Calculated properties

With DD-PBE0 on HSE06 geometries, we obtain for a nitrogen vacancy in β-Si3N4 (charge +2, spin 1/2, on the N site with 3 Si at a mean 1.73 Å, about Cs symmetry, nucleus: N with 3 Si at 1.68 to 1.76 Å, 4.71 Å from the atom with the most spin) (remark: this charge is never the stable one) an a_iso(¹⁴N) of 12.0 MHz, an axial part b of the ¹⁴N hyperfine interaction (A∥ = a_iso + 2b) of 2.07 MHz, a ¹⁴N nuclear quadrupole coupling constant of -1.91 MHz and a Voronoi atomic spin population ρ of 0.041 electrons.
Calculations on the oxygen-vacancy pair (O_N–V_Al) in wurtzite AlN (charge -1, spin 1/2, about C1 symmetry, nucleus: N with 3 Al at 1.86 to 1.88 Å, with the most spin) with r2SCAN on HSE06 geometries (remark: in a test radical the isotropic part was over 25% off the all-electron value) yield an a_iso(¹⁴N) of 48.7 MHz and an axial part b of the ¹⁴N hyperfine interaction (A∥ = a_iso + 2b) of 34.3 MHz.